Calculated properties

At the r²SCAN level, the (131) surface of Zr6C3N2 in C2/m (ending in Zr6C3N2 over Zr6C3N2) shows a work function of 3.10 eV.
According to r²SCAN, the (101) surface of tetragonal Nb₂MoRh intermetallic in #123 (terminated by a half-occupied layer of Mo over Nb) has a work function of 3.75 eV.
At the r²SCAN level, the (011) surface of orthorhombic Y₃Pd₃InAl₂ intermetallic in #38 (terminated by a half-occupied layer of In over Pd) shows a work function of 3.87 eV.
At the r²SCAN level, the (101̄1) surface of C14 Laves phase SmRu₂ (terminated by Ru over SmRu) shows a work function of 3.33 eV.
At the r²SCAN level, the (101̄0) surface of hexagonal scandium manganese aluminum silicide (Sc₃Mn₃Al₇Si₅) in #194 (terminated by 2 Sc over Al₂Si₂) shows a work function of 3.15 eV.
At the r²SCAN level, the (010) surface of orthorhombic WRu₆Al₅ intermetallic in #65 (terminated by Ru₂Al₂ over WRu₂Al) shows a work function of 4.70 eV.
At the r²SCAN level, the (0001) surface of HfCo6Ge6 in P6/mmm (ending in Ge over 3 Co) shows a work function of 4.96 eV.
According to r²SCAN, the (111) surface of cubic hafnium cobalt silicide (Hf₆Co₁₆Si₇) in #225 (terminated by Co over 3 Si) has a work function of 4.20 eV.